Simulation summary

Compound & Space group & Method & Theoretical band gap [eV] \\
\hline
defect chalcopyrite ZnGa2S4 & I-4 & HSE06 hybrid DFT & 3.55 \\